BaNiO3-type BaSe3Zr by r²SCAN + spin-orbit coupling (remark: The undoped crystal's own electrons and holes change the coefficient by 10 μV/K or more up to 10¹⁹ per cm³ at 300 K, up to 10²⁰ at 600 K and up to 10²⁰ at 900 K, and the second set's often at heavier doping and lower temperature too. Those values hang on the gap, and on giving electrons and holes the same relaxation time. r2SCAN can close a real gap. HSE06 gives these bands a gap of 0.02 eV) -> number density of carriers of each sign without doping at 300 K 1.2e+19 cm⁻³, number density of carriers of each sign without doping at 600 K 5e+19 cm⁻³, number density of carriers of each sign without doping at 900 K 1.2e+20 cm⁻³
As2SSe2 [No. 160], free carriers (electrons) by HSE06 + spin-orbit coupling -> Seebeck coefficient (1e+18 cm⁻³ doping, 600 K) -536 μV K⁻¹, Seebeck coefficient (1e+19 cm⁻³ doping, 600 K) -345 μV K⁻¹, Seebeck coefficient (1e+20 cm⁻³ doping, 600 K) -181 μV K⁻¹, Seebeck coefficient (1e+21 cm⁻³ doping, 600 K) -104 μV K⁻¹
BaGaGeH [No. 156], hole carriers by r²SCAN + spin-orbit coupling (remark: The undoped crystal's own electrons and holes change the coefficient by 10 μV/K or more up to 10¹⁸ per cm³ at 600 K and up to 10¹⁹ at 900 K, and the second set's often at heavier doping and lower temperature too. Those values, of which some even have their sign reversed, hang on the gap, and on giving electrons and holes the same relaxation time. r2SCAN usually makes a gap too narrow. HSE06 gives these bands a gap of 0.81 eV) -> Seebeck coefficient (1e+18 cm⁻³ doping, 600 K) 512 μV K⁻¹, Seebeck coefficient (1e+19 cm⁻³ doping, 600 K) 352 μV K⁻¹, Seebeck coefficient (1e+20 cm⁻³ doping, 600 K) 188 μV K⁻¹, Seebeck coefficient (1e+21 cm⁻³ doping, 600 K) 93 μV K⁻¹
In2TeO6 [Pnnm], at 600 K by r²SCAN -> lattice thermal conductivity along the a axis 4.0 W/mK, κL along b 7.2 W/mK, c-axis phonon thermal conductivity kph 5.6 W/mK